DFT results

Sc2Sn5Ge (Amm2); DFT-PBEsol; computed energy band gap 0.00 eV